Computed values

Ba2CaTeO6 (space group #225) by DFT-HSE06 → calculated band gap 5.32 eV
Mn2GaC (space group #194) by DFT-r2SCAN → calculated band gap 0.00 eV
LiFeS2 (space group #160) by r2SCANh → calculated band gap 1.75 eV
PdGeSb2S6 (space group #12) by r2SCAN+rVV10 → calculated band gap 1.16 eV
Mg5Se3 (space group #164) by r2SCAN+rVV10 → calculated band gap 0.26 eV
platinum(II) sulfide (space group #139) by DFT-HSE06 → calculated band gap 0.96 eV; vs measured: PtS (tetragonal, B17, P42/mmc): optical gap 0.8 eV (polycrystal)
Cs3MgInSn3 (space group #6) by DFT-HSE06 → calculated band gap 1.19 eV
MnIrSi (space group #62) by DFT-r2SCAN → calculated band gap 0.00 eV
Ni3AlSn (space group P4/nmm) by DFT-r2SCAN → calculated band gap 0.00 eV
Ca2RhSi (space group #2) by DFT-r2SCAN → calculated band gap 0.00 eV
TlCuSiTe3 (space group #17) by r2SCAN+rVV10 → calculated band gap 0.55 eV
Cs4MnFe3O8 (space group P-4) by DFT-HSE06 → calculated band gap 2.53 eV
Ru2WO6 (space group #60) by DFT-r2SCAN → calculated band gap 0.00 eV
wurtzite beryllium selenide (space group #186) by DFT-HSE06 → calculated band gap 4.12 eV; vs measured: BeSe (F-43m): band gap 4.2 eV
Y3AlH4 (space group #123) by DFT-r2SCAN → calculated band gap 0.00 eV
Sb14B19N19Te14S7 (space group #143) by r2SCAN+rVV10 → calculated band gap 0.89 eV
Tl2HgCd3Te5 (space group #8) by DD-RSH-CAM with spin-orbit coupling → calculated band gap 1.22 eV
Be3B2C (space group #62) by DFT-HSE06 → calculated band gap 1.21 eV
TaRh3Ge (space group #65) by DFT-r2SCAN → calculated band gap 0.00 eV
SrNiN (space group Cmcm) by DFT-HSE06 → calculated band gap 0.96 eV
KV3Si6O17 (space group #8) by r2SCAN+U+rVV10 → calculated band gap 1.24 eV
MgOs2O6 (space group #136) by DFT-HSE06 → calculated band gap 1.51 eV
Ga2GeSi2Te3 (space group #164) by DFT-HSE06 → calculated band gap 0.41 eV
lithium tetrachloroaluminate (space group #82) by DFT-HSE06 → calculated band gap 7.11 eV
Zn4SiN4 (space group I-4) by DFT-r2SCAN → calculated band gap 1.24 eV
TiBN2 (space group #15) by DFT-r2SCAN → calculated band gap 0.00 eV
Pt2ScInTe5 (space group #12), NM calculation by r2SCAN+rVV10 → calculated band gap 0.00 eV
CaCrSb (space group #62) by DFT-HSE06 → calculated band gap 0.59 eV
Cd3InCr8AsS15 (space group Pm) by DFT-HSE06 → calculated band gap 1.40 eV
Mn4Fe3S7 (space group #59) by DFT-PBEsol → calculated band gap 0.00 eV
BaCdPF (space group #186) by DFT-HSE06 → calculated band gap 1.87 eV
NaTlRhMo2O3(PO4)3 (space group #31) by r2SCAN+U → calculated band gap 1.30 eV